Calculated properties

[r2SCAN] substitutional Mg on the Al site at the Σ5 (310)[001] symmetric tilt grain boundary in L1₂-ordered Al3Sc, solute on the most highly compressed Al site, 1.06 nm² of boundary per solute atom (remark: not checked against measurements): bulk-to-segregation-site energy difference for the solute, substitutional in bulk Al3Sc as reference (negative = exothermic segregation) = 0.33 eV